DFT results

At the r2SCAN+U+rVV10 level, MoS2Br12 (C2/m) shows a first-neighbor distance r(S–Br) of 2.23 angstrom and a first-neighbor distance r(Mo–Br) of 2.54 angstrom.